Simulation summary

| Formula | Symmetry | Theory | Result |
|---|---|---|---|
| scheelite-type AgTcO4 | I41/a | r2SCAN + spin-orbit coupling | VB spin splitting 0.00 meV; linear spin-splitting coefficient for holes 0.00 eV Å; conduction-band spin splitting 0.00 meV; SOC-induced spin-splitting parameter α (conduction band) 0.00 eV Å |
| C7H10ClN3O3S | P-1 | r2SCAN + spin-orbit coupling | VB spin splitting 0.00 meV; linear spin-splitting coefficient for holes 0.00 eV Å; conduction-band spin splitting 0.00 meV; SOC-induced spin-splitting parameter α (conduction band) 0.00 eV Å |
| HgOHF | P2_12_12_1 | r2SCAN + spin-orbit coupling | VB spin splitting 0.00 meV; linear spin-splitting coefficient for holes 0.09 eV Å; conduction-band spin splitting 0.00 meV; SOC-induced spin-splitting parameter α (conduction band) 0.06 eV Å |
| AgLi2NaS2 | Ibam | r2SCAN + spin-orbit coupling | VB spin splitting 0.00 meV; linear spin-splitting coefficient for holes 0.00 eV Å; conduction-band spin splitting 0.00 meV; SOC-induced spin-splitting parameter α (conduction band) 0.00 eV Å |
| IrRh2Rb3Se6 | C2/m | r2SCAN + spin-orbit coupling | VB spin splitting 0.00 meV; linear spin-splitting coefficient for holes 0.00 eV Å; conduction-band spin splitting 0.00 meV; SOC-induced spin-splitting parameter α (conduction band) 0.00 eV Å |
| C11H11N5O4 | P-1 | r2SCAN + spin-orbit coupling | VB spin splitting 0.00 meV; linear spin-splitting coefficient for holes 0.00 eV Å; conduction-band spin splitting 0.00 meV; SOC-induced spin-splitting parameter α (conduction band) 0.00 eV Å |
| SrKPS4 | Pnma | r2SCAN + spin-orbit coupling | VB spin splitting 0.00 meV; linear spin-splitting coefficient for holes 0.00 eV Å; conduction-band spin splitting 0.00 meV; SOC-induced spin-splitting parameter α (conduction band) 0.00 eV Å |
| HfSr4P4 | P-43n | r2SCAN + spin-orbit coupling | VB spin splitting 0.00 meV; conduction-band spin splitting 0.00 meV |